Simulation summary

OFR2 run on L21 Co2FeSi, Al replacing Co (Al_Co), sublattice concentration 1/16 (remark: doubtful: it includes the strain energy of another functional's geometry) finished: substitutional energy = 1.5 eV